| compound | space group | system | theory | remark | result |
|---|---|---|---|---|---|
| Cu1 Hf1 Ti1 | No. 107 | - | PBEsol | - | density of states within about 0.2 eV of the Fermi level 0.606 states/eV per atom; mean Fermi velocity 3.379 10⁵ m/s; shear modulus (Hill average) 59.30 GPa; Young's modulus (Hill average) 154.9 GPa; elastic constant C11 211.1 GPa; elastic constant C12 80.13 GPa |
| Au4Ag5In | - | (100) film, about 7 Å thick (on the ordered crystal's own axes) | vdW-DF-C09 | doubtful | density of states within about 0.2 eV of the Fermi level 0.220 states/eV per atom |
| Al1 Co1 Ti1 | No. 63 | (0 0 1)-oriented surface, 10.0 Å thick | optB86b-vdW | - | density of states within about 0.2 eV of the Fermi level 0.933 states/eV per atom |
| Fe1 Sb1 V1 | No. 194 | (11-20)-oriented surface, 8.7 Å thick | PBEsol | doubtful | density of states within about 0.2 eV of the Fermi level 1.035 states/eV per atom; spin polarisation near the Fermi level 14.51 %; largest spin moment on one atom 2.050 μB |
| As3 Ca2 Pd6 | No. 189 | (10-10)-oriented surface, 12.6 Å thick | PBEsol | - | density of states within about 0.2 eV of the Fermi level 0.353 states/eV per atom |
| Ag6 Cu1 | No. 148 | (11-20)-oriented surface, 7.5 Å thick | r²SCAN | doubtful | density of states within about 0.2 eV of the Fermi level 0.253 states/eV per atom |
| Nb2 W5 | No. 166 | (0001)-oriented surface, 6.4 Å thick | r²SCAN+SOC | - | density of states within about 0.2 eV of the Fermi level 0.997 states/eV per atom |
| Nb3 Ti3 Zr1 | No. 11 | (0 1 0)-oriented surface, 11.8 Å thick | PBEsol | - | density of states within about 0.2 eV of the Fermi level 1.626 states/eV per atom |
| Heusler VNi2Ga | - | - | PBEsol | - | density of states within about 0.2 eV of the Fermi level 0.907 states/eV per atom; mean Fermi velocity 2.303 10⁵ m/s |
| Ag1 Cu1 In1 Sc1 | No. 216 | - | HSE06 | - | density of states within about 0.2 eV of the Fermi level 0.291 states/eV per atom; mean Fermi velocity 7.332 10⁵ m/s |
| Hf3 Zn2 | No. 123 | - | vdW-DF2 | - | density of states within about 0.2 eV of the Fermi level 0.618 states/eV per atom |
| Pt5 Rh2 | No. 12 | (0 0 1)-oriented surface, 12.2 Å thick | PBEsol | - | density of states within about 0.2 eV of the Fermi level 1.833 states/eV per atom |
| Cu1 Ti1 Zr2 | No. 123 | - | PBEsol+SOC | - | density of states within about 0.2 eV of the Fermi level 0.811 states/eV per atom; mean Fermi velocity 2.755 10⁵ m/s |
| Co1 Ni2 Si4 V2 | No. 156 | - | r²SCAN+rVV10 | - | density of states within about 0.2 eV of the Fermi level 0.396 states/eV per atom; spin polarisation near the Fermi level 55.06 %; largest spin moment on one atom 0.734 μB |
| inverse Heusler Fe2CoSi | F-43m | (110) surface, 7.8 Å film | PBEsol | doubtful | density of states within about 0.2 eV of the Fermi level 0.774 states/eV per atom; spin polarisation near the Fermi level -24.39 % |
| Al1 Au6 Y1 | No. 12 | (0 1 0)-oriented surface, 8.6 Å thick | PBEsol | doubtful | density of states within about 0.2 eV of the Fermi level 0.371 states/eV per atom |
| Al1 Fe1 Mn1 Ti1 | No. 216 | - | LDA | - | density of states within about 0.2 eV of the Fermi level 0.954 states/eV per atom; mean Fermi velocity 1.713 10⁵ m/s; spin polarisation near the Fermi level -92.77 %; largest spin moment on one atom 1.736 μB |
| Ti2Co2NiSi4 | P-3m1 | - | LDA | - | density of states within about 0.2 eV of the Fermi level 0.511 states/eV per atom |
| ScPtGaAl | - | (110) film, about 12 Å thick (on the ordered crystal's own axes), with Ti for the outermost Sc | PBEsol | - | density of states within about 0.2 eV of the Fermi level 0.589 states/eV per atom |
| As1 C2 Si1 Ti4 | No. 187 | (11-20)-oriented surface, 4.6 Å thick | PBEsol | - | density of states within about 0.2 eV of the Fermi level 0.574 states/eV per atom |
| FeCo3Ge | Cmcm | - | r²SCAN | - | density of states within about 0.2 eV of the Fermi level 0.531 states/eV per atom; spin polarisation near the Fermi level -37.08 %; shear modulus (Hill average) 96.60 GPa; Young's modulus (Hill average) 247.8 GPa; largest spin moment on one atom 3.044 μB; Poisson's ratio (Hill average) 0.283 |
| Au3 In3 Sn1 | No. 148 | (11-20)-oriented surface, 8.2 Å thick | r²SCAN | doubtful | density of states within about 0.2 eV of the Fermi level 0.364 states/eV per atom |
| Ni2 Pt1 Ru1 | No. 123 | (1 1 0)-oriented surface, 7.4 Å thick | PBEsol | - | density of states within about 0.2 eV of the Fermi level 1.512 states/eV per atom |
| C1 Ti1 V1 | No. 119 | (1 0 0)-oriented surface, 8.2 Å thick | HSE06 | - | density of states within about 0.2 eV of the Fermi level 0.389 states/eV per atom |
| Al2 Ga1 Ge1 La2 | No. 187 | (11-20)-oriented surface, 6.5 Å thick | r²SCAN | - | density of states within about 0.2 eV of the Fermi level 0.778 states/eV per atom |
| PtInF6 | C2/m | - | PBEsol | doubtful: the average over energy may be far from the value at the Fermi level itself, and can even change the other way | density of states within about 0.2 eV of the Fermi level 0.626 states/eV per atom |
| TaCo2B4 | Immm | - | HSE06 | - | density of states within about 0.2 eV of the Fermi level 0.204 states/eV per atom |
| Ta2MnFe | Fm-3m | (110) surface, 4.3 Å film | mBEEF | - | density of states within about 0.2 eV of the Fermi level 0.871 states/eV per atom; spin polarisation near the Fermi level -27.16 %; largest spin moment on one atom 2.829 μB |
| NbAu4 | I4/m | (110) surface, 4.5 Å film | r²SCAN | - | density of states within about 0.2 eV of the Fermi level 0.845 states/eV per atom |
| Cu1 Ti1 W1 | - | (100)-oriented slab, around 8 Å in thickness, indices relative to the ordered structure's axes, outermost Cu exchanged for Pt | N12 | - | density of states within about 0.2 eV of the Fermi level 0.928 states/eV per atom |
| Ag1 Al1 Ga2 La1 | No. 119 | (1 0 0)-oriented surface, 6.4 Å thick | PBEsol | - | density of states within about 0.2 eV of the Fermi level 0.575 states/eV per atom |
| In3 Se4 | No. 166 | - | r²SCAN-L | - | density of states within about 0.2 eV of the Fermi level 0.164 states/eV per atom |